Relaxed structures from a DFT study of the aqueous cleavage of the Ge-O bond of Ge(OH)3-OGe(OH)3 (a cluster model of GeO2) by HF; 2 further explicit waters

They can include metastable forms and fragments. Learned potentials proposed many of the starting structures.

The reactants' complex (1 F, 2 Ge, 11 H and 9 O atoms, singlet), relaxed in B3LYP-D4 in a continuum of water:
23
pbc="F F F"
O -1.321 0.859 1.162
Ge -1.579 0.831 -0.601
O -2.601 -0.562 -0.975
O -2.335 2.297 -1.236
O -0.021 0.785 -1.447
Ge 1.339 -0.342 -1.282
O 0.927 -1.983 -1.796
O 2.553 0.326 -2.378
O 1.871 -0.422 0.417
F -1.156 -2.796 -0.136
O 1.16 1.904 1.695
O -0.257 -1.622 1.705
H -0.49 1.345 1.398
H -2.176 -1.408 -0.708
H -3.187 2.493 -0.811
H 0.194 -2.359 -1.258
H 3.395 -0.158 -2.341
H 1.747 0.448 0.876
H -0.745 -2.283 0.752
H 1.417 2.015 2.625
H 1.392 2.742 1.264
H -0.763 -0.769 1.696
H 0.635 -1.34 1.378

The products' complex (1 F, 2 Ge, 11 H and 9 O atoms, singlet), relaxed in B3LYP-D4 in a continuum of water:
23
pbc="F F F"
O 2.095 0.326 -3.069
Ge 0.8 0.272 -1.856
O 0.43 -1.449 -1.717
O -0.531 1.262 -2.473
O 1.29 0.981 -0.292
Ge -2.101 1.094 1.052
O -2.61 1.097 -0.652
O -2.115 -0.489 1.806
O -0.659 2.076 1.2
F -3.323 1.979 1.954
O 2.289 -0.826 1.504
O -0.102 -2.021 0.903
H 2.306 1.233 -3.347
H 0.177 -1.707 -0.795
H -1.307 1.239 -1.863
H -3.247 0.392 -0.862
H -1.371 -1.072 1.486
H 0.086 1.708 0.646
H 1.732 0.334 0.315
H 3.091 -1.32 1.268
H 2.462 -0.464 2.388
H -0.154 -2.955 1.156
H 0.763 -1.691 1.247

An intermediate (1 F, 2 Ge, 11 H and 9 O atoms, singlet), relaxed in B3LYP-D4 in a continuum of water:
23
pbc="F F F"
O -3.604 -0.092 0.003
Ge -1.842 -0.276 -0.076
O -1.575 -2.043 0.084
O -1.188 0.299 -1.639
O -0.992 0.464 1.251
Ge 0.64 1.36 1.292
O 0.343 2.099 -0.339
O 1.562 -0.217 1.408
O 0.143 2.184 2.809
F 2.301 2.246 1.348
O 0.944 -1.309 -2.433
O 1.046 -2.23 -0.057
H -3.897 0.803 -0.239
H -2.08 -2.578 -0.552
H -0.604 1.07 -1.417
H 1.117 2.604 -0.635
H 2.515 -0.04 1.468
H 0.865 2.754 3.117
H 0.053 -2.349 0.06
H 1.674 -0.723 -2.689
H 0.169 -0.715 -2.28
H 1.286 -1.423 0.548
H 1.123 -1.888 -1.03

An intermediate (1 F, 2 Ge, 11 H and 9 O atoms, singlet), relaxed in B3LYP-D4 in a continuum of water:
23
pbc="F F F"
O -1.117 1.956 2.682
Ge -1.217 1.277 1.053
O -2.552 0.135 0.966
O -1.333 2.63 -0.065
O 0.335 0.411 0.642
Ge 1.44 0.455 -1.04
O 2.715 -0.298 -0.044
O 0.175 -0.568 -1.803
O 1.179 2.233 -1.011
F 2.468 0.519 -2.562
O -1.6 -2.029 -0.36
O 0.241 -1.943 1.66
H -1.303 1.298 3.373
H -2.307 -0.677 0.447
H -0.471 2.714 -0.543
H 3.495 -0.484 -0.592
H 0.41 -0.785 -2.719
H 1.558 2.648 -1.803
H 0.38 -0.516 1.088
H -0.989 -1.584 -0.999
H -2.127 -2.662 -0.87
H -0.421 -2.268 1.007
H 1.044 -2.462 1.497
